{"formula": "NiAu4Ag intermetallic", "sg": "P4/mmm", "xc": "EAM (force field)", "remark": "without LO-TO splitting", "ω_max(Γ) [cm^-1]": 192}
{"formula": "ZrTa2WC4 (zirconium tantalum tungsten carbide)", "sg": "R3m", "xc": "DFT-PBEsol", "remark": "without LO-TO splitting", "ω_max(Γ) [cm^-1]": 682}
{"formula": "SrZnGa2 intermetallic", "sg": "Cmcm", "xc": "PET-OMAD-S (machine-learned potential)", "remark": "without LO-TO splitting", "ω_max(Γ) [cm^-1]": 204}
{"formula": "SrScPt2Ga2 intermetallic", "sg": "P-3m1", "xc": "DFT-PBEsol", "remark": "without LO-TO splitting", "ω_max(Γ) [cm^-1]": 236}
{"formula": "IrGa2", "sg": "P-62m", "xc": "SevenNet-l3i5 (machine-learned potential)", "remark": "without LO-TO splitting", "ω_max(Γ) [cm^-1]": 253}
{"formula": "V3Mn2Al2", "sg": "R-3m", "xc": "PET-OMat-S (machine-learned potential)", "remark": "without LO-TO splitting", "ω_max(Γ) [cm^-1]": 368}
{"formula": "MoMn2Al intermetallic", "sg": "P4/mmm", "xc": "DFT-PBEsol", "remark": "without LO-TO splitting", "ω_max(Γ) [cm^-1]": 369}
{"formula": "TaPt2Ni", "sg": "Pmmn", "xc": "DFT-PBEsol", "remark": "without LO-TO splitting", "ω_max(Γ) [cm^-1]": 209}
{"formula": "Hf2Ir", "sg": "I4/mmm", "xc": "DFT-PBEsol", "remark": "without LO-TO splitting", "ω_max(Γ) [cm^-1]": 178}
{"formula": "MoRh2Al intermetallic", "sg": "P4/mmm", "xc": "DFT-PBEsol", "remark": "without LO-TO splitting", "ω_max(Γ) [cm^-1]": 347}
{"formula": "Pd2Ni3 intermetallic", "sg": "R-3m", "xc": "MACE-MPA-0 (machine-learned potential)", "remark": "without LO-TO splitting", "ω_max(Γ) [cm^-1]": 262}
{"formula": "MnFe2Co8Ni intermetallic", "sg": "Cmm2", "xc": "MACE-MPA-0 (machine-learned potential)", "remark": "without LO-TO splitting", "ω_max(Γ) [cm^-1]": 223}
{"formula": "CaLaCo4As4 (calcium lanthanum cobalt arsenide)", "sg": "P4/mmm", "xc": "DFT-PBEsol", "remark": "without LO-TO splitting", "ω_max(Γ) [cm^-1]": 286}
{"formula": "LaAuZn2In intermetallic", "sg": "I-4m2", "xc": "DFT-PBEsol", "remark": "without LO-TO splitting", "ω_max(Γ) [cm^-1]": 226}
{"formula": "LaHfRh2 intermetallic", "sg": "P4/mmm", "xc": "DFT-PBEsol", "remark": "without LO-TO splitting", "ω_max(Γ) [cm^-1]": 169}
{"formula": "Mg4Au3Ga intermetallic", "sg": "P4/mmm", "xc": "DFT-PBEsol", "remark": "without LO-TO splitting", "ω_max(Γ) [cm^-1]": 283}